Calculated properties

Co2Ga2Ge (P-3m1), substitutional Sn impurity at the Ga site, 1 out of 12; HISS; N(E) within ~0.4 eV of EF: 0.378 states/eV per atom
ordered GaP0.5As0.5, thin (0001)-oriented layer, ~13 Å thick, outermost Ga replaced by Al; DFT-LDA; calculated electronic band gap: 0.00 eV
hexagonal perovskite Ba5Nb4O15, substitutional Ca impurity at the Nb site (3-fold site), 1 out of 4; rMS-RPBEl (remark: doubtful: it includes the strain energy of another functional's geometry); substitution energy E_sub: 6.63 eV
Ag3Zn3Al2 (C2/m), (0 1 0) slab, 11.4 Å thick layer; GGA-PBEsol; vacuum work function: 4.52 eV
Ru2CoNiGe4 (Cm), (0 1 0) slab, 3.7 Å thick layer; HSEsol; vacuum work function: 4.94 eV
Sr2Cu3O5 (Cmmm), substitutional Ca impurity at the Sr site, 1 out of 8; GGA-PBEsol; substitution energy E_sub: -0.09 eV
Ca3Nb3Ir6AlZn2 (F222); MACE-MPA-0 (machine-learned potential); isotropic shear modulus μ (Hill approximation): 31.90 GPa; Young's modulus (Voigt–Reuss–Hill average): 86.87 GPa; highest zone-center phonon frequency of the computed cell: 276.3 cm-1; mixing energy relative to CaNbIr2Al and CaNbIr2Zn in the I-4m2 structure: -2.315 meV/atom; Poisson's ratio νH in the Hill approximation: 0.362; longitudinal wave velocity of the polycrystalline aggregate: 3.889 km/s
rhombohedral Ba2BiTaO6, substitutional Se impurity at the Ta site, 1 out of 4; r²SCAN (remark: doubtful); cell spin magnetic moment: 0.111 μB; max. atomic spin moment ms: 0.032 μB
NiFe2Se4, (001) film, about 10 Å thick; r²SCAN (remark: doubtful); N(E) within ~0.2 eV of EF: 0.635 states/eV per atom; spin polarization near EF: -24.79 %; max. atomic spin moment ms: 2.910 μB
Mg4PtSi2 (R-3m); PET-MAD-S 1.6 (machine-learned potential); single-crystal elastic constant C44: 31.42 GPa; Poisson's ratio νH in the Hill approximation: 0.256; longitudinal wave velocity of the polycrystalline aggregate: 5.306 km/s; polycrystalline shear wave velocity: 3.038 km/s; Debye temperature from elastic constants: 369.2 K
Zr2Ta2Rh (I4/mmm), (1 0 1) slab, 9.7 Å thick layer; r2SCAN+D3(BJ); vacuum work function: 3.10 eV
CsBr3 (R-3m), (11-20) surface, 12.8 Å film; r2SCAN+D3(BJ)-ATM+SOC (remark: doubtful: it includes the strain energy of another functional's geometry); E_surf: 0.14 J/m^2